First-principles data

PBE gives monoclinic SnSi₂O₆ (C2) (on the lattice of GeSi2O6) a calculated lowest direct bandgap of 3.459 eV.
LDA predicts that tetragonal Si₂GeSn (P4̄m2) (+1% biaxial strain in the (110) plane, other dimensions held) (remark: doubtful: the gap is so narrow that the bands may be crossed or inverted) has a calculated lowest direct bandgap of 0.109 eV.